{"compound": "SnS on InSe", "method": "r2SCAN+rVV10 with HSE06 band edges", "conduction band offset (SnS relative to InSe) [eV]": 1.06}
{"compound": "SnS on TiNBr", "method": "r2SCAN+rVV10 with HSE06 band edges", "remark": "unreliable, as it has next to no gap", "conduction band offset (SnS relative to TiNBr) [eV]": 1.60}
{"compound": "vertical HfNCl/GaS heterostructure of monolayers", "method": "r2SCAN+rVV10 with HSE06 band edges", "conduction band offset (HfNCl relative to GaS) [eV]": -0.597}
{"compound": "vertical SnO/WSSe heterostructure of monolayers", "method": "r2SCAN+rVV10 with HSE06 band edges", "conduction band offset (SnO relative to WSSe) [eV]": 1.15}
{"compound": "vertical GeH/GaTe heterostructure of monolayers", "method": "r2SCAN+rVV10 with HSE06 band edges", "conduction band offset (GeH relative to GaTe) [eV]": 0.364}
{"compound": "WSi2N4 on MgPSe3", "method": "r2SCAN+rVV10 with HSE06 band edges", "conduction band offset (WSi2N4 relative to MgPSe3) [eV]": 0.546}
{"compound": "vertical YOBr/Bi2Te2S heterostructure of monolayers", "method": "r2SCAN+rVV10 with HSE06 band edges", "conduction band offset (YOBr relative to Bi2Te2S) [eV]": 2.73}
{"compound": "vertical phosphorene/GaGeTe heterostructure of monolayers", "method": "r2SCAN+rVV10 with HSE06 band edges", "conduction band offset (phosphorene relative to GaGeTe) [eV]": -0.0258}